DFT results

Compound & System & Theory & Remark & Result \\
\hline
reaction AlCpCl2* → AlCpCl* + Cl* on Al-terminated Al3Ti(110) & - & rev-vdW-DF2 & - & Al-Cl bond length in the transition state (breaking bond) 3.21 Å; ν‡ (magnitude of the imaginary frequency, fixed slab) 54 1/cm; q$_{Bader}$(ads) at the TS -1.51 e; ΔZPE‡ (forward) -0.01 eV \\
the gas-phase dissociative ionization e⁻ + YCl2Br → YCl2⁺ + Br + 2 e⁻ & - & CCSD(T)//ωB97X-D3(BJ) & not checked against measurements & thermochemical reaction threshold ΔE(0 K) 11.28 eV \\
outward hopping of atomic B at the Ta(110) facet & 1.6 × 10¹⁴ B atoms/cm², migration from the most favorable site 2.15–4.3 Å deep to the most favorable one no deeper than 2.15 Å & rev-vdW-DF2 + harmonic transition-state theory & not checked against measurements & log₁₀ k (T = 200 °C, k in s⁻¹) -1.1; log₁₀ k (T = 300 °C, k in s⁻¹) 1.4; log₁₀ k (T = 400 °C, k in s⁻¹) 3.1 \\
(2×1)-reconstructed Si$_{0.5}$Ge$_{0.5}$(100) with each dimer atom capped by a single H & surface Si atom (bonded to 2 Si and Ge, and to F of the adsorbate; 2.9 Å below the adsorbate-free surface's top heavy atom) beside reacted ClF3 (split into Cl (on Si) and 3 × F (on Si)), 0.82 nm⁻² coverage & r2SCAN+rVV10 & one random arrangement of the alloy; other products may be lower & d$_{min}$(Si–Si) 2.32 Å; longest Si-Si bond distance 2.35 Å; d(Si–Ge) 2.34 Å; Si–F bond length to the adsorbate 1.65 Å \\